{"formula": "Zr7O11N2", "sg": "No. 1", "xc": "r²SCAN", "occupation n_4d per Zr atom": 1.8, "occupied Zr 4d band center relative to the valence band maximum [eV]": -3.54, "occupation n_2p per O atom": 4.9, "occupied O 2p band center relative to the valence band maximum [eV]": -3.00, "occupation n_2p per N atom": 4.2, "occupied N 2p band center relative to the valence band maximum [eV]": -1.28}
{"formula": "Ca3Ni3Zn8", "sg": "No. 71", "xc": "r²SCAN", "occupation n_3d per Ni atom": 9.1, "centre of gravity of the occupied Ni 3d states with respect to the Fermi energy [eV]": -1.57, "occupation n_3d per Zn atom": 10, "centre of gravity of the occupied Zn 3d states with respect to the Fermi energy [eV]": -7.42}
{"formula": "Ac2SiCl2", "sg": "No. 164", "xc": "r2SCAN+rVV10", "occupation n_6d per Ac atom": 1.7, "occupied Ac 6d band center relative to the valence band maximum [eV]": -2.44, "occupation n_5f per Ac atom": 0.3, "occupied Ac 5f band center relative to the valence band maximum [eV]": -2.68, "occupation n_3p per Si atom": 3.2, "occupied Si 3p band center relative to the valence band maximum [eV]": -0.47}
{"formula": "Cs2TlUCl6", "sg": "No. 59", "xc": "r2SCAN+U", "occupation n_5p per Cs atom": 6.0, "occupied Cs 5p band center relative to the valence band maximum [eV]": -9.48, "occupation n_6s per Tl atom": 1.9, "occupied Tl 6s band center relative to the valence band maximum [eV]": -5.34, "occupation n_6p per Tl atom": 0.7, "occupation n_6d per U atom": 1.7}
{"formula": "RbVO(SO4)2", "sg": "P212121", "xc": "r²SCAN", "occupation n_2p per O atom": 4.8, "occupied O 2p band center relative to the valence band maximum [eV]": -2.74}
{"formula": "MoAlB4", "sg": "No. 71", "xc": "r²SCAN", "occupation n_4d per Mo atom": 5.2, "centre of gravity of the occupied Mo 4d states with respect to the Fermi energy [eV]": -3.82, "occupation n_3p per Al atom": 1.4, "centre of gravity of the occupied Al 3p states with respect to the Fermi energy [eV]": -8.73, "occupation n_2p per B atom": 2.6, "centre of gravity of the occupied B 2p states with respect to the Fermi energy [eV]": -6.17}
{"formula": "La3Mg2Au2Si4", "sg": "No. 71", "xc": "r²SCAN", "occupation n_5d per La atom": 2.2, "centre of gravity of the occupied La 5d states with respect to the Fermi energy [eV]": -2.52, "occupation n_4f per La atom": 0.2, "centre of gravity of the occupied La 4f states with respect to the Fermi energy [eV]": -2.03, "occupation n_5d per Au atom": 9.5, "centre of gravity of the occupied Au 5d states with respect to the Fermi energy [eV]": -5.56}
{"formula": "SrLa2In3", "sg": "No. 123", "xc": "r²SCAN", "occupation n_5d per La atom": 2.2, "centre of gravity of the occupied La 5d states with respect to the Fermi energy [eV]": -1.87, "occupation n_4f per La atom": 0.1, "centre of gravity of the occupied La 4f states with respect to the Fermi energy [eV]": -1.01, "occupation n_5s per In atom": 1.3, "centre of gravity of the occupied In 5s states with respect to the Fermi energy [eV]": -5.35}
{"formula": "Yb2Ga", "sg": "Pnma", "xc": "r²SCAN", "occupation n_5d per Yb atom": 1.6, "centre of gravity of the occupied Yb 5d states with respect to the Fermi energy [eV]": -2.12, "occupation n_4f per Yb atom": 13.7, "centre of gravity of the occupied Yb 4f states with respect to the Fermi energy [eV]": -0.35, "occupation n_4s per Ga atom": 1.0, "centre of gravity of the occupied Ga 4s states with respect to the Fermi energy [eV]": -6.11}
{"formula": "BaPt2Si2", "sg": "C2/c", "xc": "r²SCAN", "occupation n_5p per Ba atom": 6.0, "centre of gravity of the occupied Ba 5p states with respect to the Fermi energy [eV]": -13.68, "occupation n_5d per Pt atom": 9.0, "centre of gravity of the occupied Pt 5d states with respect to the Fermi energy [eV]": -4.25, "occupation n_3p per Si atom": 3.0, "centre of gravity of the occupied Si 3p states with respect to the Fermi energy [eV]": -3.85}
{"formula": "C12H16N3O2", "sg": "No. 15", "xc": "r2SCAN+rVV10", "occupation n_2p per N atom": 2.9, "occupied N 2p band center relative to the valence band maximum [eV]": -6.19}
{"formula": "Li2Hg2In", "sg": "No. 127", "xc": "r²SCAN", "occupation n_5d per Hg atom": 9.9, "centre of gravity of the occupied Hg 5d states with respect to the Fermi energy [eV]": -7.79, "occupation n_5s per In atom": 1.5, "centre of gravity of the occupied In 5s states with respect to the Fermi energy [eV]": -5.15, "occupation n_5p per In atom": 2.7, "centre of gravity of the occupied In 5p states with respect to the Fermi energy [eV]": -2.65}
{"formula": "LiGe2O2(AsO4)", "sg": "No. 15", "xc": "r²SCAN", "occupation n_4p per As atom": 1.6, "occupied As 4p band center relative to the valence band maximum [eV]": -4.41, "occupation n_2p per O atom": 5.0, "occupied O 2p band center relative to the valence band maximum [eV]": -3.52}
{"formula": "Ba7SbS5", "sg": "No. 63", "xc": "r2SCAN+rVV10", "occupation n_5p per Ba atom": 6.0, "centre of gravity of the occupied Ba 5p states with respect to the Fermi energy [eV]": -14.25, "occupation n_5s per Sb atom": 1.8, "centre of gravity of the occupied Sb 5s states with respect to the Fermi energy [eV]": -8.51, "occupation n_5p per Sb atom": 4.9, "centre of gravity of the occupied Sb 5p states with respect to the Fermi energy [eV]": -1.73}
{"formula": "Ba2RhPaO6", "sg": "No. 225", "xc": "r²SCAN", "occupation n_5f per Pa atom": 1.6, "occupied Pa 5f band center relative to the valence band maximum [eV]": -3.14, "occupation n_2p per O atom": 4.8, "occupied O 2p band center relative to the valence band maximum [eV]": -3.47}
{"formula": "Al2SiO", "sg": "No. 122", "xc": "r²SCAN", "occupation n_3p per Al atom": 1.4, "centre of gravity of the occupied Al 3p states with respect to the Fermi energy [eV]": -4.95, "occupation n_3p per Si atom": 3.2, "centre of gravity of the occupied Si 3p states with respect to the Fermi energy [eV]": -2.63, "occupation n_2p per O atom": 5.1, "centre of gravity of the occupied O 2p states with respect to the Fermi energy [eV]": -7.44}
{"formula": "ZrRh5Ga4", "sg": "No. 123", "xc": "r²SCAN", "occupation n_4d per Zr atom": 2.9, "centre of gravity of the occupied Zr 4d states with respect to the Fermi energy [eV]": -2.49, "occupation n_4d per Rh atom": 8.4, "centre of gravity of the occupied Rh 4d states with respect to the Fermi energy [eV]": -3.02, "occupation n_4s per Ga atom": 1.0, "centre of gravity of the occupied Ga 4s states with respect to the Fermi energy [eV]": -8.06}
{"formula": "LaFe2Ge2", "sg": "I4/mmm", "xc": "r²SCAN", "occupation n_4s per Ge atom": 1.4, "centre of gravity of the occupied Ge 4s states with respect to the Fermi energy [eV]": -8.92, "occupation n_4p per Ge atom": 3.2, "centre of gravity of the occupied Ge 4p states with respect to the Fermi energy [eV]": -2.93}
{"formula": "In2BiAs", "sg": "No. 122", "xc": "r2SCAN+rVV10", "occupation n_5s per In atom": 1.1, "centre of gravity of the occupied In 5s states with respect to the Fermi energy [eV]": -5.84, "occupation n_5p per In atom": 1.7, "occupation n_6s per Bi atom": 1.6, "centre of gravity of the occupied Bi 6s states with respect to the Fermi energy [eV]": -10.86, "occupation n_6p per Bi atom": 3.4}
{"formula": "Y4Ga3Sn", "sg": "No. 25", "xc": "r²SCAN", "occupation n_4d per Y atom": 2.0, "centre of gravity of the occupied Y 4d states with respect to the Fermi energy [eV]": -1.66, "occupation n_4s per Ga atom": 1.1, "centre of gravity of the occupied Ga 4s states with respect to the Fermi energy [eV]": -6.18, "occupation n_4p per Ga atom": 2.4, "centre of gravity of the occupied Ga 4p states with respect to the Fermi energy [eV]": -1.90}
{"formula": "K5Y2Si4O13F", "sg": "No. 11", "xc": "r²SCAN", "occupation n_2p per O atom": 5.2, "occupied O 2p band center relative to the valence band maximum [eV]": -2.21, "occupation n_2p per F atom": 5.7, "occupied F 2p band center relative to the valence band maximum [eV]": -3.33}
{"formula": "ZrInAl2", "sg": "No. 123", "xc": "r²SCAN", "occupation n_4d per Zr atom": 3.5, "centre of gravity of the occupied Zr 4d states with respect to the Fermi energy [eV]": -2.66, "occupation n_5s per In atom": 1.0, "centre of gravity of the occupied In 5s states with respect to the Fermi energy [eV]": -6.90, "occupation n_5p per In atom": 2.1, "centre of gravity of the occupied In 5p states with respect to the Fermi energy [eV]": -4.21}
{"formula": "K4HgNp3O12", "sg": "No. 229", "xc": "r2SCAN+U", "occupation n_5f per Np atom": 3.6, "occupied Np 5f band center relative to the valence band maximum [eV]": -1.64, "occupation n_2p per O atom": 4.6, "occupied O 2p band center relative to the valence band maximum [eV]": -2.30}
{"formula": "CeCd", "sg": "No. 123", "xc": "r²SCAN", "occupation n_5d per Ce atom": 2.6, "centre of gravity of the occupied Ce 5d states with respect to the Fermi energy [eV]": -1.46, "occupation n_4f per Ce atom": 1.2, "centre of gravity of the occupied Ce 4f states with respect to the Fermi energy [eV]": -0.50, "occupation n_4d per Cd atom": 9.9, "centre of gravity of the occupied Cd 4d states with respect to the Fermi energy [eV]": -8.92}